In₄P₃N [P4̄3m] / DFT (PBE) / InP–InN mixing energy (F4̄3m endmembers as reference) 96.09 meV/atom